Relaxed structures from a DFT study of these cases:
- an N vacancy with added H and F near the interface of Al2O3 on GaN(0001)
- an N vacancy near the interface of Al2O3 on GaN(0001)

They can include metastable forms and reference structures, such as a clean host or a free molecule. Learned potentials proposed many of the starting structures, and made any amorphous part.

A periodic cell (Al52FGa75H5N74O79, charge +3), relaxed in r2SCAN:
286
Lattice="11.4785 0 0 -0.4415 11.47 0 -0.3313 -0.3754 23.6772" pbc="T T T"
N 7.859 5.492 0.039
N 0.798 10.085 0.047
N 8.738 2.454 0.115
N 2.524 4.002 0.09
N 10.956 4.781 0.144
N 6.54 0.169 0.237
N 0.337 1.684 0.197
N 4.752 6.261 0.171
N 6.964 8.551 0.156
N 3.906 9.359 0.2
N 1.685 7.057 0.266
N 10.049 7.829 0.294
N 9.158 10.887 0.29
Ga 5.163 1.481 0.672
Ga 2.159 2.188 0.702
Ga 7.354 3.733 0.674
Ga 4.317 4.461 0.746
Ga 2.548 10.625 0.746
Ga 10.472 2.999 0.771
Ga 1.228 5.239 0.811
Ga 9.572 6.002 0.8
Ga 6.558 6.747 0.77
Ga 3.484 7.567 0.821
Ga 0.344 8.354 0.835
Ga 5.673 9.826 0.826
Ga 10.967 11.335 0.798
Ga 8.3 0.728 0.851
Ga 8.685 9.082 0.881
N 5.186 1.437 2.671
N 2.11 2.195 2.68
N 10.499 2.964 2.728
N 7.396 3.725 2.683
N 4.31 4.483 2.718
N 6.533 6.784 2.738
N 2.541 10.62 2.716
N 10.95 11.372 2.747
N 8.287 0.687 2.784
N 1.228 5.259 2.765
N 9.607 6.011 2.756
N 3.437 7.558 2.773
N 0.353 8.325 2.784
N 8.72 9.089 2.811
N 5.65 9.852 2.769
Ga 3.435 0.933 3.336
Ga 5.643 3.208 3.327
Ga 2.555 3.964 3.345
Ga 4.77 6.262 3.343
Ga 6.508 0.182 3.363
Ga 0.352 1.693 3.353
Ga 8.722 2.478 3.367
Ga 10.931 4.742 3.369
Ga 7.837 5.492 3.356
Ga 1.672 7.04 3.388
Ga 10.047 7.798 3.372
Ga 6.955 8.565 3.4
Ga 3.873 9.36 3.358
Ga 0.795 10.116 3.387
Ga 9.175 10.881 3.393
N 6.515 0.177 5.325
N 3.425 0.928 5.311
N 0.344 1.687 5.325
N 8.732 2.459 5.337
N 5.642 3.214 5.303
N 2.547 3.964 5.322
N 10.926 4.737 5.34
N 7.846 5.506 5.324
N 4.768 6.275 5.315
N 10.043 7.799 5.338
N 3.87 9.361 5.329
N 0.78 10.11 5.345
N 1.662 7.035 5.386
N 6.96 8.582 5.359
N 9.176 10.873 5.355
Ga 5.186 1.439 5.943
Ga 7.402 3.727 5.949
Ga 4.321 4.485 5.914
Ga 1.212 5.211 5.917
Ga 6.538 6.788 5.942
Ga 3.469 7.57 5.888
Ga 0.308 8.341 5.923
Ga 11.378 -0.087 5.979
Ga 8.279 0.672 5.96
Ga 2.102 2.182 5.962
Ga 10.496 2.949 5.964
Ga 9.603 6.017 5.956
Ga 8.734 9.088 5.97
Ga 5.64 9.872 5.954
Ga 2.541 10.627 5.959
N 8.278 0.656 7.932
N 5.169 1.44 7.908
N 2.093 2.189 7.944
N 10.51 2.945 7.942
N 7.407 3.73 7.917
N 4.316 4.503 7.88
N 9.604 6.018 7.927
N 6.539 6.808 7.907
N 3.445 7.572 7.901
N 0.323 8.314 7.93
N 8.759 9.077 7.939
N 5.628 9.881 7.924
N 2.522 10.621 7.93
N -0.085 -0.112 7.951
N 1.205 5.226 7.957
Ga 1.666 7.036 8.149
Ga 8.729 2.437 8.531
Ga 5.634 3.214 8.506
Ga 2.581 3.962 8.514
Ga 7.839 5.516 8.548
Ga 4.78 6.281 8.463
Ga 6.97 8.612 8.514
Ga 3.863 9.378 8.509
Ga 6.5 0.203 8.577
Ga 3.424 0.924 8.573
Ga 0.335 1.657 8.599
Ga 10.881 4.734 8.56
Ga 10.05 7.779 8.589
Ga 0.781 10.079 8.592
Ga 9.18 10.87 8.573
N 4.775 6.314 10.417
N 8.731 2.439 10.478
N 5.618 3.238 10.453
N 2.609 3.98 10.491
N 7.816 5.52 10.527
N 6.961 8.658 10.462
N 3.831 9.383 10.475
N 9.197 10.874 10.532
N 6.452 0.262 10.561
N 3.396 0.912 10.553
N 0.329 1.625 10.605
N 10.857 4.741 10.558
N 10.064 7.743 10.563
N 0.795 9.999 10.569
F 1.742 6.976 10.74
Ga 7.392 3.703 11.039
Ga 10.452 2.894 11.148
Ga 4.383 4.545 11.078
Ga 1.161 5.003 11.066
Ga 6.543 6.851 11.085
Ga 3.668 7.642 11.062
Ga 8.724 9.115 11.114
Ga 5.64 9.935 11.104
Ga 8.268 0.668 11.196
Ga 5.102 1.54 11.228
Ga 2.103 2.179 11.166
Ga 2.517 10.613 11.21
Ga -0.102 -0.18 11.289
Ga 9.521 6.01 11.308
Ga 0.113 8.449 11.444
H 8.335 0.595 12.728
O 6.561 7.374 12.849
O 7.335 3.318 12.864
O 4.892 4.859 12.858
O 1.151 5.012 12.874
O 3.722 7.469 12.947
O 9.083 8.914 12.93
O 5.269 9.913 12.905
O 4.614 2.12 13.036
O 1.831 2.43 12.981
O -0.243 10.605 13.049
O 10.421 2.984 13.076
O 2.54 10.727 13.085
O 9.042 6.104 13.153
O 0.289 7.81 13.187
H 3.033 7.977 13.409
Al 5.686 3.393 13.726
Al 8.142 7.632 13.7
Al 0.548 3.525 13.825
Al 8.764 2.879 13.878
Al 5.376 8.352 13.915
Al 0.821 6.324 14.015
Al 4.114 10.836 14.011
Al 4.054 5.741 14.175
Al 10.532 9.184 14.17
Al 1.117 11.114 14.292
Al 3.006 2.386 14.352
O 8.654 1.327 14.755
O 2.423 6.236 14.808
O -0.278 5.156 14.855
O 6.975 8.606 14.88
O 5.571 0.44 14.966
O 4.106 3.942 14.955
Al 9.341 5.707 14.956
O 4.216 9.345 15.003
O 3.123 0.708 15.115
O 0.417 0.778 15.111
O 5.1 6.833 15.056
O 9.674 7.625 15.104
O 6.586 2.985 15.239
O 8.945 3.992 15.174
O 0.691 9.61 15.233
O 9.426 10.252 15.227
O 1.502 3.083 15.3
Al 10.149 0.509 15.386
Al 7.034 1.16 15.591
O 7.527 5.936 15.611
Al 7.964 9.63 15.986
Al 6.519 7.289 16.186
Al 7.45 4.214 16.3
Al 4.532 0.836 16.486
Al 0.697 1.992 16.6
Al 2.376 6.525 16.573
O 7.259 11.089 16.569
Al -0.168 5.087 16.683
Al 4.064 9.15 16.727
O 10.378 1.478 16.818
Al 4.347 4.03 16.752
O 0.677 6.582 16.846
O 9.701 5.813 16.927
O 2.567 8.238 16.867
Al 0.952 9.105 16.913
Al 9.634 7.599 17.078
O 7.968 8.236 17.09
O 6.159 1.433 17.193
O 3.834 2.398 17.177
O 5.931 4.577 17.378
O 3.204 5.244 17.432
O 5.324 8.03 17.364
O 10.734 8.945 17.438
O 0.092 3.565 17.468
O 3.988 10.768 17.451
O 8.512 3.811 17.762
Al 9.566 2.449 18.016
Al 7.152 0.372 18.093
O 1.578 1.38 18.067
O 1.546 9.864 18.475
O 8.513 1.188 18.744
Al 9.054 5.348 18.707
Al 3.289 2.313 18.892
O 9.696 7.199 18.976
Al 5.072 7.679 19.098
Al 10.285 9.354 19.133
Al 1.553 -0.008 19.208
Al 5.888 4.643 19.234
O 2.146 3.668 19.337
O 5.912 10.802 19.259
O -0.617 11.059 19.308
Al 0.328 3.486 19.379
O 10.736 4.972 19.372
Al 2.927 5.317 19.406
O 4.641 6.014 19.436
O 1.673 6.647 19.431
O 3.745 8.829 19.4
O 8.686 10.136 19.357
Al 4.101 10.668 19.385
O 10.585 2.214 19.475
O 3.408 0.619 19.587
O 4.793 3.263 19.626
Al 9.873 0.525 19.694
O 7.542 5.201 19.709
Al 1.942 8.453 19.653
Al -0.198 6.668 19.813
O 6.51 8.102 19.941
Al 7.121 9.698 19.883
O 0.108 8.501 20.067
O 1.592 -0.277 21.137
O 6.732 2.088 21.329
O 0.538 3.641 21.302
O 3.036 5.137 21.31
O 3.975 10.623 21.328
O 9.33 0.64 21.417
Al 5.232 2.926 21.546
O 5.8 4.762 21.507
O 10.769 6.301 21.541
O 2.039 8.648 21.47
O 3.415 2.289 21.572
O 8.971 3.855 21.581
O 7.248 9.763 21.648
Al 3.169 0.465 21.691
Al 7.605 5.128 21.655
O 8.021 6.919 21.73
O 4.828 7.645 21.736
O 10.034 9.266 21.739
Al 0.482 9.599 21.777
Al 8.342 2.135 21.904
Al 2.235 3.637 21.877
Al 10.611 4.51 21.946
Al 6.635 8.071 21.895
Al 4.477 5.895 21.983
Al 3.662 9.004 22.023
Al 9.631 7.524 22.142
Al 8.772 10.484 22.149
H 6.247 -0.237 22.893
H -0.017 1.287 22.852
H 1.354 6.705 22.922
N 3.094 0.507 23.662
N 5.265 2.861 23.653

A periodic cell (Al52FGa75H5N74O79, charge +1), relaxed in r2SCAN:
286
Lattice="11.4785 0 0 -0.4415 11.47 0 -0.3313 -0.3754 23.6772" pbc="T T T"
N 7.857 5.491 0.032
N 0.795 10.085 0.036
N 8.734 2.451 0.107
N 2.524 4 0.085
N 10.952 4.78 0.127
N 6.538 0.167 0.234
N 0.334 1.681 0.183
N 4.752 6.26 0.159
N 6.962 8.55 0.15
N 3.908 9.36 0.192
N 1.684 7.056 0.252
N 10.045 7.83 0.288
N 9.153 10.886 0.283
Ga 5.161 1.48 0.675
Ga 2.156 2.184 0.695
Ga 7.353 3.732 0.675
Ga 4.317 4.462 0.741
Ga 2.546 10.623 0.741
Ga 10.47 2.998 0.761
Ga 1.223 5.237 0.801
Ga 9.569 6 0.793
Ga 6.556 6.746 0.77
Ga 3.483 7.566 0.812
Ga 0.342 8.353 0.828
Ga 5.672 9.823 0.829
Ga 10.963 11.333 0.794
Ga 8.297 0.726 0.852
Ga 8.682 9.081 0.882
N 5.184 1.436 2.667
N 2.107 2.186 2.664
N 10.491 2.957 2.712
N 7.391 3.724 2.679
N 4.311 4.482 2.703
N 1.221 5.252 2.746
N 9.597 6.009 2.741
N 6.528 6.782 2.732
N 2.54 10.616 2.704
N 10.944 11.368 2.736
N 8.281 0.683 2.78
N 3.435 7.554 2.755
N 0.348 8.324 2.767
N 8.713 9.086 2.805
N 5.649 9.848 2.766
Ga 3.431 0.928 3.339
Ga 0.347 1.689 3.349
Ga 5.637 3.208 3.336
Ga 2.555 3.957 3.332
Ga 4.763 6.262 3.347
Ga 6.503 0.178 3.372
Ga 8.716 2.474 3.371
Ga 10.919 4.737 3.357
Ga 7.831 5.492 3.366
Ga 1.668 7.037 3.38
Ga 10.043 7.794 3.372
Ga 6.951 8.561 3.414
Ga 3.869 9.354 3.361
Ga 0.793 10.113 3.384
Ga 9.171 10.875 3.399
N 6.507 0.17 5.326
N 3.424 0.921 5.303
N 0.337 1.683 5.311
N 8.718 2.452 5.332
N 5.635 3.216 5.304
N 2.553 3.948 5.287
N 10.9 4.726 5.307
N 7.835 5.509 5.327
N 4.758 6.275 5.305
N 1.652 7.025 5.347
N 10.037 7.794 5.323
N 3.867 9.353 5.317
N 0.781 10.11 5.327
N 6.956 8.575 5.364
N 9.171 10.865 5.353
Ga 4.31 4.492 5.928
Ga 1.199 5.189 5.876
Ga 3.449 7.564 5.902
Ga 0.306 8.336 5.921
Ga 11.377 -0.094 5.983
Ga 8.273 0.663 5.973
Ga 5.182 1.439 5.955
Ga 2.098 2.177 5.959
Ga 10.487 2.941 5.964
Ga 7.396 3.728 5.962
Ga 9.598 6.017 5.968
Ga 6.518 6.785 5.971
Ga 8.735 9.076 5.99
Ga 5.631 9.863 5.975
Ga 2.542 10.618 5.968
N 1.18 5.162 7.826
N -0.089 -0.118 7.939
N 8.269 0.644 7.933
N 5.169 1.449 7.911
N 2.086 2.174 7.929
N 10.49 2.921 7.927
N 7.398 3.736 7.921
N 4.301 4.52 7.887
N 9.599 6.02 7.931
N 6.507 6.808 7.927
N 3.411 7.571 7.875
N 0.324 8.32 7.881
N 8.768 9.062 7.948
N 5.625 9.871 7.931
N 2.535 10.618 7.921
Ga 1.631 6.984 8.152
Ga 8.712 2.429 8.54
Ga 5.618 3.233 8.521
Ga 2.555 3.959 8.498
Ga 10.875 4.713 8.548
Ga 4.729 6.316 8.535
Ga 6.977 8.608 8.543
Ga 6.489 0.196 8.595
Ga 3.421 0.921 8.577
Ga 0.328 1.646 8.604
Ga 7.826 5.531 8.571
Ga 10.089 7.777 8.634
Ga 3.856 9.356 8.56
Ga 0.791 10.073 8.595
Ga 9.183 10.86 8.586
F 1.159 6.572 9.994
N 3.401 0.945 10.548
N 8.69 2.425 10.48
N 5.597 3.284 10.463
N 2.582 3.969 10.476
N 10.784 4.664 10.544
N 7.782 5.558 10.541
N 4.645 6.421 10.475
N 7.012 8.661 10.48
N 3.881 9.406 10.497
N 9.205 10.872 10.536
N 6.447 0.269 10.572
N 0.318 1.62 10.603
N 10.191 7.758 10.603
N 0.819 10.052 10.55
Ga 7.382 3.731 11.042
Ga 1.099 4.962 11.031
Ga 10.417 2.861 11.141
Ga 4.344 4.617 11.067
Ga 6.45 6.888 11.095
Ga 8.825 9.08 11.115
Ga 5.649 9.911 11.096
Ga 8.262 0.647 11.198
Ga 5.099 1.57 11.224
Ga 2.09 2.186 11.161
Ga 3.243 7.692 11.178
Ga 2.553 10.63 11.188
Ga 9.532 6.039 11.286
Ga -0.517 11.251 11.284
Ga 0.571 8.271 11.388
H 8.346 0.609 12.731
O 1.093 5.037 12.847
O 7.332 3.33 12.872
O 4.891 4.869 12.864
O 6.591 7.357 12.875
O 5.358 9.916 12.921
O 4.61 2.14 13.041
O 1.825 2.461 12.986
O 9.076 8.957 12.954
O 10.408 2.973 13.082
O 3.872 7.499 13.079
O -0.216 10.684 13.077
O 2.595 10.795 13.094
O 9.049 6.106 13.155
O 0.215 7.855 13.291
H 3.163 7.95 13.569
Al 5.679 3.412 13.72
Al 8.174 7.645 13.692
Al 0.529 3.546 13.812
Al 8.759 2.88 13.877
Al 5.415 8.334 13.911
Al 0.805 6.351 13.998
Al 4.184 10.8 13.967
Al 10.577 9.211 14.09
Al 4.077 5.802 14.157
Al 1.149 11.18 14.294
Al 3.001 2.437 14.353
O 8.647 1.331 14.768
O 2.416 6.239 14.797
O -0.292 5.174 14.853
Al 9.332 5.707 14.949
O 6.994 8.592 14.903
O 5.545 0.45 14.96
O 4.099 3.954 14.961
O 4.254 9.348 15.011
O 0.416 0.832 15.11
O 5.124 6.806 15.138
O 9.637 7.606 15.13
O 3.076 0.799 15.171
O 6.575 2.989 15.245
O 8.946 3.986 15.184
O 9.464 10.249 15.233
O 1.473 3.142 15.312
O 0.752 9.695 15.258
Al 10.159 0.511 15.371
Al 7.019 1.159 15.579
O 7.54 5.92 15.673
Al 7.996 9.624 15.977
Al 6.54 7.293 16.209
Al 7.451 4.203 16.312
Al 4.5 0.85 16.468
Al 0.695 1.995 16.587
Al 2.382 6.52 16.559
O 7.253 11.074 16.552
Al 4.353 4.044 16.745
Al -0.162 5.062 16.66
Al 4.075 9.151 16.721
O 10.377 1.444 16.833
O 0.702 6.523 16.897
O 2.572 8.236 16.877
Al 0.982 9.16 16.91
O 9.72 5.801 16.963
Al 9.65 7.593 17.053
O 7.99 8.255 17.121
O 6.148 1.421 17.185
O 3.842 2.419 17.201
O 5.933 4.559 17.401
O 3.219 5.257 17.446
O 5.341 8.056 17.388
O 10.773 8.921 17.438
O 3.973 10.773 17.447
O 0.047 3.547 17.487
O 8.512 3.797 17.777
Al 9.578 2.441 18.013
Al 7.152 0.36 18.071
O 1.57 1.393 18.077
O 1.565 9.88 18.492
O 8.508 1.176 18.738
Al 9.063 5.343 18.704
Al 3.29 2.323 18.898
O 9.713 7.214 18.993
Al 5.073 7.681 19.104
Al 10.282 9.324 19.122
Al 1.545 0.002 19.213
Al 5.891 4.641 19.24
O 5.91 10.795 19.247
O 2.139 3.674 19.337
O -0.619 11.041 19.303
Al 0.321 3.474 19.382
O 10.725 4.96 19.421
Al 2.926 5.322 19.397
O 3.748 8.83 19.415
O 8.689 10.127 19.36
Al 4.094 10.673 19.368
O 10.58 2.197 19.489
O 4.645 6.017 19.453
O 1.678 6.651 19.458
O 3.408 0.628 19.593
O 4.792 3.266 19.649
Al 9.867 0.506 19.683
O 7.546 5.205 19.712
Al 1.945 8.457 19.655
Al -0.189 6.667 19.815
O 6.513 8.096 19.949
Al 7.119 9.692 19.872
O 0.118 8.509 20.078
O 1.586 -0.267 21.138
O 6.73 2.084 21.327
O 0.54 3.625 21.307
O 3.037 5.133 21.309
O 3.978 10.63 21.324
O 9.324 0.633 21.41
Al 5.231 2.926 21.547
O 5.805 4.762 21.508
O 10.781 6.31 21.55
O 2.043 8.659 21.472
O 3.411 2.288 21.574
O 8.967 3.852 21.579
O 7.24 9.765 21.641
Al 3.169 0.467 21.685
Al 7.607 5.128 21.655
O 8.024 6.918 21.73
O 4.829 7.647 21.735
O 10.028 9.266 21.737
Al 0.479 9.6 21.767
Al 8.341 2.131 21.897
Al 2.235 3.636 21.875
Al 10.611 4.512 21.925
Al 6.636 8.071 21.893
Al 4.479 5.896 21.972
Al 3.667 9.011 22.017
Al 9.632 7.525 22.139
Al 8.766 10.481 22.143
H -0.018 1.283 22.838
H 6.243 -0.238 22.89
H 1.349 6.704 22.908
N 5.264 2.859 23.646
N 3.094 0.505 23.654

A periodic cell (Al52FGa75H5N74O79, net moment 1 μB), relaxed in r2SCAN:
286
Lattice="11.4785 0 0 -0.4415 11.47 0 -0.3313 -0.3754 23.6772" pbc="T T T"
N 7.858 5.494 0.044
N 0.795 10.083 0.042
N 8.736 2.454 0.114
N 2.525 4.001 0.066
N 10.95 4.78 0.125
N 6.535 0.167 0.236
N 0.333 1.683 0.188
N 4.748 6.262 0.18
N 6.961 8.552 0.16
N 3.905 9.36 0.196
N 1.682 7.058 0.255
N 10.04 7.832 0.299
N 9.153 10.892 0.285
Ga 5.155 1.48 0.671
Ga 2.156 2.191 0.691
Ga 7.35 3.736 0.677
Ga 4.309 4.462 0.747
Ga 2.544 10.622 0.747
Ga 10.471 3.003 0.767
Ga 1.224 5.236 0.794
Ga 9.572 6.002 0.802
Ga 6.554 6.748 0.78
Ga 3.478 7.569 0.823
Ga 0.339 8.353 0.835
Ga 5.666 9.824 0.835
Ga 10.965 11.332 0.799
Ga 8.295 0.729 0.853
Ga 8.681 9.085 0.889
N 5.178 1.439 2.664
N 2.105 2.193 2.663
N 10.491 2.964 2.717
N 7.388 3.727 2.677
N 4.302 4.487 2.71
N 1.22 5.255 2.739
N 6.522 6.785 2.74
N 2.534 10.615 2.713
N 10.946 11.367 2.742
N 8.278 0.687 2.78
N 9.6 6.014 2.753
N 3.429 7.557 2.76
N 0.346 8.325 2.771
N 8.715 9.088 2.813
N 5.641 9.85 2.771
Ga 3.425 0.93 3.338
Ga 5.632 3.212 3.333
Ga 2.545 3.965 3.346
Ga 6.498 0.181 3.371
Ga 0.346 1.692 3.352
Ga 8.715 2.48 3.37
Ga 10.927 4.743 3.372
Ga 7.83 5.496 3.366
Ga 4.754 6.268 3.362
Ga 1.665 7.037 3.389
Ga 10.05 7.8 3.392
Ga 6.949 8.565 3.415
Ga 3.862 9.349 3.378
Ga 0.788 10.105 3.403
Ga 9.17 10.881 3.4
N 6.503 0.175 5.321
N 3.415 0.924 5.299
N 0.333 1.684 5.31
N 8.719 2.463 5.327
N 5.631 3.221 5.295
N 2.538 3.963 5.301
N 10.913 4.738 5.321
N 7.831 5.514 5.32
N 4.744 6.286 5.32
N 1.649 7.027 5.339
N 10.052 7.804 5.346
N 3.855 9.341 5.332
N 0.772 10.094 5.349
N 9.168 10.874 5.348
N 6.955 8.582 5.359
Ga 5.175 1.446 5.947
Ga 4.303 4.495 5.929
Ga 1.205 5.228 5.935
Ga 11.375 -0.093 5.987
Ga 8.273 0.674 5.965
Ga 2.091 2.186 5.963
Ga 10.489 2.952 5.967
Ga 7.391 3.735 5.959
Ga 9.595 6.021 5.965
Ga 6.514 6.792 5.964
Ga 3.412 7.554 5.96
Ga 0.336 8.307 5.991
Ga 8.734 9.086 5.986
Ga 5.622 9.864 5.968
Ga 2.534 10.618 5.971
N -0.096 -0.108 7.94
N 8.272 0.663 7.919
N 5.162 1.458 7.893
N 2.079 2.173 7.923
N 10.486 2.936 7.925
N 7.392 3.745 7.912
N 4.296 4.516 7.878
N 1.18 5.177 7.884
N 9.589 6.026 7.918
N 6.516 6.818 7.913
N 3.384 7.557 7.925
N 8.754 9.086 7.94
N 5.613 9.88 7.917
N 2.521 10.615 7.918
N 0.348 8.291 7.957
Ga 8.71 2.448 8.54
Ga 5.613 3.24 8.519
Ga 2.557 3.951 8.518
Ga 4.743 6.306 8.514
Ga 1.629 6.948 8.547
Ga 6.964 8.622 8.533
Ga 3.844 9.352 8.547
Ga 6.49 0.209 8.562
Ga 3.416 0.916 8.565
Ga 0.32 1.661 8.607
Ga 10.873 4.731 8.554
Ga 7.825 5.536 8.569
Ga 10.063 7.787 8.599
Ga 0.777 10.082 8.606
Ga 9.175 10.879 8.589
N 4.745 6.369 10.442
N 6.465 0.299 10.51
N 3.406 0.917 10.517
N 8.705 2.466 10.475
N 5.603 3.288 10.451
N 2.604 3.925 10.478
N 10.821 4.74 10.524
N 7.805 5.563 10.536
N 6.982 8.694 10.468
N 3.87 9.428 10.483
N 9.191 10.906 10.542
N 0.305 1.66 10.601
N 10.104 7.777 10.556
N 0.773 10.119 10.562
H 1.783 7.818 10.741
Ga 1.185 5.063 11.013
Ga 2.104 2.164 11.137
Ga 7.373 3.744 11.053
Ga 4.343 4.595 11.099
Ga 6.508 6.897 11.103
Ga 8.768 9.128 11.12
Ga 5.643 9.979 11.088
Ga 8.254 0.694 11.195
Ga 5.111 1.558 11.185
Ga 10.427 2.927 11.153
Ga 3.568 7.693 11.209
Ga 2.529 10.629 11.209
Ga -0.103 -0.152 11.313
Ga 9.541 6.044 11.292
Ga 0.305 8.396 11.34
F 2.433 6.223 12.054
H 8.279 0.628 12.727
O 0.811 4.742 12.823
O 7.295 3.355 12.868
O 4.808 4.844 12.929
O 6.644 7.42 12.863
O 9.102 8.966 12.94
O 5.395 10.126 12.904
O 4.664 2.027 12.976
O 1.849 2.242 12.979
O 4.059 7.719 12.963
O 10.349 2.826 13.096
O 9.075 6.133 13.149
O 0.236 7.764 13.129
O -0.229 10.654 13.085
O 2.568 10.783 13.086
Al 0.527 3.267 13.745
Al 8.192 7.669 13.704
Al 5.614 3.361 13.768
Al 0.884 6.223 13.804
Al 5.415 8.519 13.844
Al 8.687 2.892 13.925
Al 4.073 6.192 13.866
Al 4.153 10.956 13.988
Al 10.578 9.177 14.125
Al 1.144 11.073 14.317
Al 3.011 2.305 14.361
O 2.457 6.162 14.681
O 8.666 1.323 14.792
O -0.246 5.377 14.93
Al 9.425 5.751 14.927
O 6.999 8.644 14.881
O 5.569 0.559 15.005
O 4.178 3.549 14.996
O 4.367 9.507 15.019
O 5.083 6.861 15.13
O 9.624 7.665 15.118
O 3.132 0.662 15.165
O 0.459 0.752 15.178
O 6.723 3.005 15.214
O 9.009 4.049 15.171
O 0.692 9.539 15.225
O 9.453 10.278 15.246
O 1.471 3.055 15.263
Al 10.185 0.532 15.388
Al 7.054 1.198 15.622
O 7.573 5.981 15.688
Al 7.978 9.669 15.972
Al 6.507 7.332 16.156
Al 7.489 4.261 16.285
Al 2.522 6.544 16.414
Al 4.536 0.87 16.514
Al 0.715 2.045 16.616
O 7.239 11.101 16.588
Al 4.33 3.972 16.709
Al -0.059 5.243 16.687
Al 4.14 9.215 16.691
O 10.389 1.591 16.789
O 2.704 8.244 16.782
O 0.82 6.759 16.877
Al 0.962 8.855 16.861
O 9.781 5.873 17.013
Al 9.581 7.64 17.052
O 7.955 8.309 17.123
O 6.179 1.485 17.23
O 3.822 2.374 17.288
O 5.919 4.529 17.353
O 3.197 5.226 17.38
O 5.371 8.096 17.389
O 10.73 8.914 17.444
O 0.214 3.699 17.479
O 4.027 10.798 17.498
O 8.525 3.854 17.769
Al 9.527 2.463 18.017
Al 7.139 0.376 18.102
O 1.543 1.399 18.11
O 1.546 9.783 18.44
O 8.52 1.179 18.743
Al 9.072 5.383 18.72
Al 3.31 2.312 18.977
O 9.68 7.238 19.059
Al 5.08 7.684 19.082
Al 10.285 9.326 19.123
Al 1.56 -0.058 19.15
Al 5.895 4.633 19.18
O 5.928 10.809 19.292
O -0.612 11.044 19.283
O 10.582 2.237 19.446
Al 0.342 3.504 19.352
O 2.173 3.679 19.388
Al 2.927 5.337 19.368
O 4.647 6.009 19.398
O 3.756 8.82 19.447
O 8.701 10.142 19.392
Al 4.116 10.658 19.393
O 10.719 4.979 19.454
O 1.66 6.643 19.467
O 3.399 0.589 19.606
Al 9.894 0.526 19.682
O 4.832 3.259 19.672
O 7.532 5.207 19.708
Al 1.946 8.448 19.661
Al -0.205 6.685 19.855
Al 7.132 9.685 19.879
O 6.506 8.096 19.959
O 0.113 8.515 20.104
O 1.587 -0.303 21.124
O 6.738 2.078 21.343
O 0.536 3.626 21.302
O 3.048 5.151 21.307
O 3.986 10.622 21.345
O 9.348 0.65 21.412
O 3.41 2.28 21.548
Al 5.245 2.936 21.549
O 5.802 4.771 21.542
O 2.044 8.635 21.484
O 8.962 3.857 21.58
O 10.783 6.318 21.583
Al 3.158 0.451 21.673
Al 7.597 5.131 21.653
O 8.019 6.917 21.739
O 7.247 9.762 21.651
Al 2.239 3.645 21.843
O 4.833 7.636 21.75
O 10.028 9.267 21.758
Al 0.48 9.585 21.771
Al 8.349 2.137 21.907
Al 10.61 4.514 21.918
Al 6.633 8.071 21.9
Al 4.479 5.893 21.999
Al 3.667 8.998 22.018
Al 8.771 10.489 22.141
Al 9.623 7.531 22.151
H -0.024 1.285 22.843
H 6.239 -0.242 22.892
H 1.351 6.713 22.912
N 5.259 2.86 23.649
N 3.088 0.505 23.65
